Within AM05, CdMg3O4 (space group No. 166) is found to have a ⟨ε_∞⟩ of 3.862, a n_∞ (orientational average) of 1.965 and a birefringence Δn (n_e − n_o) of 0.009.
Within EV93, YAgTe2 (space group No. 12) is found to have a ⟨ε_∞⟩ of 11.90 and a n_∞ (orientational average) of 3.450.